DFT results

We ran RPBE//r2SCAN+rVV10 on the etch step F2(g) → F (on a further Si and a further Si) + F (on the site's own Si), with the surface's Si-Si parted (the first reaction of F2 near the Si-Si dimer bond of (*Ge)(*Si)(*SiH)SiH; Ge in place of one of the site's Si neighbours) on Si(100)-(2×1), with one H on each dimer atom (1.18 nm² cell) (remark: not checked against measurements) and found that its ΔE_ads before reaction (negative if bound) is 0.00 eV and its reaction energy with the separated reactants as the zero of energy is -5.06 eV.